HfSiO4 (I41/amd), N on O's site
functional: HSE06
remark: a further charge may be stable; not checked against measurements
lowest stable charge state q: -1 e

amorphous Si2N2O with 1.7 NH2, 3.4 OH and 3.4 NH per nm², after adsorbing 5.1 HF per nm², 1.18 nm² cell
functional: r2SCAN+rVV10
remark: a rebuilt layer, which a real surface needn't reach; one patch of a glass that a learned potential made; the starting surface has a lower form
avg. Bader partial charge prior to modification, surface Si binding 1 added F: 3.29 e
post-modification mean Bader charge of surface Si bound to 1 added F: 3.34 e
mean length of the intact back bonds to N, O before the modification (surface Si bonded to 1 F of the added atoms): 1.652 Å
mean length of the intact back bonds to N, O after the modification (surface Si bonded to 1 F of the added atoms): 1.643 Å

interstitial O in amorphous In-Ga-Zn oxide (In:Ga:Zn = 1:3:2), charge -2, as an oxide ion, with O bonded to Ga at 1.84 Å, Ga at 1.88 Å, Zn at 2.00 Å
functional: r²SCAN
remark: a learned potential made the glass
highest harmonic LVM wavenumber of the defect in a rigid host: 628 cm^-1
Bader charge q_Bader of that O: -1.33 e

initially clean α-Al2O3(0001) surface after adsorption of 2.9 HF molecules per nm², removal of one surface atom as AlF3(g), simulation cell with a 1.37 nm² cross-section parallel to the surface
functional: RPBE//r2SCAN+rVV10
remark: not checked against measurements; an upper bound
energy cost of removal at the easiest site found, with any ligands abstracted from the surface: 5.73 eV

vacant O site near the interface of Al-doped HfO2/SiO2 on Si(001), 0.8 Å into the amorphous SiO2 from interface 2, the first interface of SiO2 with HfO2, total charge +1, reaction: among the atoms of Si-H-Si, a step that breaks Si-H, O-Si and Hf-O and forms Si-Si, O-Hf, O-Hf, O-H, O-Hf and O-Al
functional: r²SCAN
remark: one path at one site in one model; the products have a lower arrangement; the start differs between HSE06 and r2SCAN; not checked against measurements
ΔE_rxn: 0.42 eV

In_Hf point defect close to the interface of amorphous HfO2 on amorphous In2O3, z = 5.4 Å into a-HfO2 (z = 0 at interface 1), bonding neighbors: 7 O
functional: HSE06
remark: one site in one model; a metastable level; this method missed its lab check
ε(0/-1) − E_VBM, a-In2O3: 0.73 eV
Ec − E(0/-1), amorphous In2O3: 1.31 eV
ε(0/-1) − E_VBM, a-HfO2: 0.99 eV
Ec − E(0/-1), amorphous HfO2: 4.56 eV

monoclinic ZrO2 (P21/c), Cd on Zr's site, net spin 2 μB at charge +2 and 1 μB at charge +1
functional: HSE06
remark: the same atoms are lower as another defect; such values missed their lab check
effective phonon energy ħΩ in charge state +2, along the +2/+1 configuration coordinate: 30 meV
lattice relaxation energy in charge state +1, starting from the relaxed structure of charge state +2: 1.17 eV
Huang–Rhys factor S for relaxation in charge state +1 from the geometry of charge state +2: 29
effective phonon energy ħΩ in charge state +1, along the +2/+1 configuration coordinate: 35 meV

scandium- and hydrogen-doped tetragonal HfO2 (space group P42/nmc) with Sc on 6.25% of the cation sites and H on 3.12% of the anion sites, zero stress, one Hf30Sc2O62H2 special quasirandom structure (SQS)
functional: LDA
remark: the same calculation in r2SCAN+rVV10 missed its lab check; the cell is held, and may deform if free
direction-averaged clamped-strain static permittivity: 51.9
lowest eigenvalue of the clamped static dielectric tensor: 18.8
middle principal static relative permittivity at fixed strain: 66.9
highest principal static relative permittivity at constant strain: 70.0

Ruddlesden-Popper Sr4Ti3O10 with 2 La_Sr + 2 Na_Sr in a supercell of 2 formula units, lowest arrangement found, stress-free, space group Pc, the ideal Ruddlesden-Popper cell's axes a ≤ b, single domain at 0 K and fixed strain
functional: r2SCAN+rVV10 with PBEsol's Born charges and ε∞
remark: this method missed its lab check; the Ruddlesden-Popper cell can't hold tilts that may lower it; the cell is polar, so this may be a frozen ferroelectric's response; its symmetry isn't settled; its force constants are noisier than usual
orientationally averaged static dielectric constant: 71.9
total (electronic + ionic) dielectric constant along a: 98.3
static εr along b: 98.3
static εr along c: 19.2

Ni2Al3 (P-3m1), Pd migration by the vacancy mechanism, on Ni's site, paired with a vacancy of Ni
functional: RPBE on r2SCAN geometries
remark: not checked against measurements
binding energy of the solute–vacancy pair (positive values mean binding): 0.04 eV

silicon–hydrogen bond cleavage by the OH⁻ ion in water for silicon modeled as a Si(SiH3)3-H cluster, associative pathway, 4 additional explicit waters, etchant concentration 1 mol/L
functional: ωB97M-V/C-PCM//B3LYP-D4
remark: this method missed its lab check
ΔG of the reactant complex vs. separated reactants (25 °C): 35.7 kJ mol⁻¹
G_rel of the 1st TS (forming Si–O bond, 25 °C, zero at separated reactants): 46.8 kJ mol⁻¹
free energy ΔG of the reaction intermediate referenced to infinitely separated reactants (adduct, 25 °C): 34.4 kJ mol⁻¹
Gibbs energy change from the separated reactants to transition state 2 (Si–H bond scission accompanied by hydrogen transfer) at 25 °C: 78.0 kJ mol⁻¹
Gibbs free energy of the product complex relative to the separated reactants at 25 °C: -52.6 kJ mol⁻¹

oxidation of the germanium model compound Ge(GeH3)(OH)F–GeH3 at its Ge–Ge bond with AcOOH in water, microsolvated by 3 additional H2O, c(etchant) = 1 mol/L, oxidation in multiple steps
functional: PBE0-D3(BJ)/SMD//B3LYP-D4
remark: this method missed its lab check; B3LYP-D4 and ωB97M-V disagree, so the saddle may be misplaced; ωB97M-V's barriers for Ge and SiGe are far above those from measured etch rates
Gibbs free energy barrier at 25 °C (largest rise from the reactants or any preceding minimum): 85.5 kJ mol⁻¹
log10 of the Eyring rate constant per bond (s⁻¹) at 25 °C and 1 M etchant: -2.2

β-Si3N4 (0001) facet functionalized with OH at 6.0/nm² and NH at 6.0/nm², C atom (bonded to 3 H and C; one of 2 alike) of intact adsorbed AlMe2(OiPr), surface coverage 0.67 nm⁻²
functional: r2SCAN on r2SCAN+rVV10 geometries
remark: the surface is metastable, as it has a lower form
atoms-in-molecules (AIM) charge on C in the ground state: -0.01 e
net Bader charge of the core-ionized carbon atom, core-hole charge included: -1.11 e
increase in the adsorbate's Bader electron population with the core hole (an overestimate of the charge transfer): 0.07

ZrHfO4 (Pc), nitrogen–titanium defect pair (N_O–Ti_Hf), polar orthorhombic phase, Hf and Zr in alternate (001) planes, charge -1, on the O site with 2 Hf at 2.12 to 2.24 Å and 2 Zr at 2.15 to 2.26 Å, atom: Ti with 1 N at 1.90 Å and 6 O at 1.95 to 2.36 Å, part of the defect
functional: PBEsol ΔSCF on r2SCAN geometries
remark: such values missed their lab check, which had only other elements
Ti 2p core-level binding energy shift relative to substitutional Ti on the Hf site in charge state 0: -0.78 eV

sphalerite-type CdTe, silver–vacancy defect pair (Ag_Cd–Vac_Te), charge +1, atom: Cd with 3 Te at 2.76 to 2.77 Å, 3.5 Å from the defect
functional: r²SCAN
QTAIM atomic charge of Cd in the ground state: 0.57 e
Bader charge difference Δq of Cd (defective minus pristine crystal): -0.03 e

As-substituted InGaZnO4 (R3m, 11.1% of the Zn sublattice, 1.4×10²¹ cm⁻³), structure with Ga and Zn occupying different layers, periodically repeated neutral dopant, undoped r2SCAN lattice parameters, site symmetry 1, scalar-relativistic
functional: r²SCAN
remark: not checked against measurements; another form is close in energy, and other methods may prefer it
E(lowest split CBM level, doped) − E_CBM(undoped): -1.154 eV
spectral weight of the lowest level of the split conduction band edge: 23 %
ΔE of the second-lowest split CBM level (doped minus undoped): 0.271 eV
spectral weight (split conduction band edge, 2nd-lowest level): 73 %

AlN(10-10) passivated with one NH2 group per top-layer Al and one H atom per top-layer N, reaction N-H* + N-Al(NH2)2* → (N)2Al(NH2)* + NH3 (condensation; following N-H* + AlMe3 → N-AlMe2* + CH4 and then N-AlMe2* + NH3 → N-AlMe(NH2)* + CH4 and then N-AlMe(NH2)* + NH3 → N-Al(NH2)2* + CH4; the grafted Al is bonded to one N and one NH2 of the surface), calculated in a cell of 0.93 square nanometers
functional: transition-state theory on HSE06-D3(BJ)//r2SCAN+rVV10
remark: not checked against measurements; may be largely strain; the products lie above the transition state
lg(k/s⁻¹) for passage through the transition state at 100 °C: 6.0
lg(k/s⁻¹) for passage through the transition state at 200 °C: 7.5
lg(k/s⁻¹) for passage through the transition state at 300 °C: 8.4
lg(k/s⁻¹) for passage through the transition state at 400 °C: 9.1

elementary step SiH3CH3* → CH3* + SiH3* on CoSi(100) (Co/Si termination) precovered with 3.4 CH2CHCH2 per nm², 1.17 nm² of surface per periodic cell
functional: rev-vdW-DF2
remark: the layer rearranges into a higher form than its reference, and a lower one may exist
stretched C-Si bond length in the TS geometry (bond breaking): 2.98 Å
ν_imag of the transition state (magnitude, slab frozen): 290 cm^-1
q_ads(TS), net Bader charge: -0.30 e
ZPVE correction to the forward barrier height: -0.05 eV

hydroxyl-covered monoclinic HfO2(-111) with OH densities of 2.3 nm⁻² (terminal) and 2.3 nm⁻² (bridging), N atom (in C9H16HfN2; bonded to 2 C and Hf, and to Hf of the surface; N-C 1.38 to 1.47 Å, N-Hf 2.30 Å, N-surface Hf 2.37 Å) of the adsorbed product of the step O-Hf(C5H5)(NMe2)2* + O → O-Hf(C5H5)(NMe2)(NMeCH2)* + OH (earlier: HfCp(NMe2)3 binds at O-H and loses NMe2 as HNMe2), surface coverage 0.76 nm⁻²
functional: PBEsol ΔSCF on r2SCAN+rVV10 geometries
remark: its lab check passed, but had no case like this; the product may have lower forms
N 1s core-level binding energy (CLBE, from the surface's pre-adsorption vacuum level, aligned to one measured peak): 403.75 eV

a-GaZnO (Ga:Zn = 2:1), O atom (bonded to 2 Ga and 1 Zn; 3.50 Å from the defect) at an O vacancy with one H 3.5 Å away (charge -1; as H on metal; the missing O was bonded to 2 Ga and 1 Zn; the metals nearest to the vacant site are Ga at 1.3 Å, Ga at 1.8 Å, Zn at 2.1 Å, Ga at 3.2 Å and Ga at 3.5 Å)
functional: r²SCAN
remark: such values missed their lab check; a learned potential made the glass; metals trap two of the electrons
electric quadrupole coupling constant C_Q of the O-17 nucleus: 3.04 MHz
electric field gradient asymmetry parameter: 0.44

clean Co(0001), ordered monolayer of the alkyne C8H6 (R-C≡CH → RCC* + ½ H2, R = phenyl), molecular coverage 3.17 nm⁻², 1 per periodic cell
functional: BEEF-vdW on rev-vdW-DF2 geometries
remark: not checked against measurements
reaction energy per molecule relative to the uncoated surface and gas-phase molecules (negative = favorable): -1.59 eV
φ (uncoated substrate): 5.14 eV

wurtzite GaN (P63mc), Cd on Ga's site next to Ge on Ga's site, charge +1, spin 1/2, about C1 symmetry, nucleus: Ga with 4 N at 1.93 to 1.95 Å, 1.95 Å from the atom with the most spin, the higher in isotropic coupling's size of 2 such
functional: r2SCAN on HSE06 geometries
CQ(⁶⁹Ga): 10.8 MHz
spin density integrated over the atom's Voronoi cell: -0.005 electrons

metal-ferroelectric-metal stack of (111)-oriented Pca2_1 Hf0.5Zr0.5O2 and Rh(111) electrodes at zero bias, 6 cation planes thick, ordered alloy, fcc Rh strained to fit the film, abrupt single-domain model, polarization counted from cubic fluorite, with 1 O removed for each outermost cation at its top interface, at the top electrode
functional: r2SCAN+rVV10
remark: this method missed its lab check; includes any change in the interface's bonding
electron barrier change ΔΦn upon polarization switching (away from the electrode minus toward it): 0.30 eV
effective screening length of the metal–ferroelectric interface: 0.043 Å

(101) face of alpha-cristobalite SiO2 carrying 4.9 hydroxyls per square nanometre as single silanols, Si atom (in ClH3NSi; bonded to H, N and Cl, and to O of the surface) of the adsorbed product of the step O-SiHCl2* + NH3 → O-SiHCl(NH2)* + HCl (earlier: SiHCl3 binds at O-H and loses Cl as HCl), surface coverage 0.61 nm⁻²
functional: r2SCAN ΔSCF on r2SCAN+rVV10 geometries
remark: not checked against measurements; the product may have lower forms
ΔEb(Si 2p3/2) relative to the Si site with bonds to H and 3 Cl in an isolated SiHCl3 molecule: -1.09 eV
initial-state part of the Si 2p3/2 BE shift, referenced to Si bonded to H and 3 Cl in gaseous SiHCl3: -0.74 eV
final-state relaxation contribution to the Si 2p3/2 core-level binding-energy shift vs. gaseous SiHCl3 (Si bonded to H and 3 Cl): -0.35 eV